First-principles data

Compound, Symmetry, Case, Functional, Remark, Defect formation energy [eV]
ordered GaP0.25As0.75, P3m1, "neutral As vacancy (site 1 of 6), 48-atom cell, from the pure elements", r²SCAN+D3(BJ)-ATM, doubtful: it includes the strain energy of another functional's geometry, 3.80
Rb-Na-Au-Bi compound RbNa2Au3Bi2, R-3m, "neutral Rb vacancy, 32-atom cell, from the pure elements", r2SCAN, -, 1.88
In8P5As2Sb, Amm2, "neutral P vacancy (site 1 of 2), 32-atom cell, from the pure elements", PBEsol, doubtful, 2.29
Nb-Pd-Au compound NbPd14Au, P4/mmm, "neutral Au-on-Pd antisite defect (site 2 of 5), 32-atom cell, from the pure elements", MS1, doubtful: it includes the strain energy of another functional's geometry, -0.36
ZrTi6VN4, Amm2, "neutral Ti vacancy (site 2 of 3), 24-atom cell, from the pure elements", r2SCAN, -, 3.76
VGa2O4, Imma, "neutral O interstitial, 28-atom cell, from the pure elements", PBEsol, doubtful: this method may have relaxed the cell to another structure than the given one, -1.26
HfAlC2 (hafnium aluminum carbide), P4/mmm, "neutral Al-on-Hf antisite defect, 32-atom cell, from the pure elements", HSE06, doubtful: it includes the strain energy of another functional's geometry, 2.88
Ba2AlTe4, P21/m, "neutral Te vacancy (site 3 of 3), 28-atom cell, from the pure elements", r2SCAN, "doubtful: the k-mesh, or the interpolation on it, may be too coarse", 0.91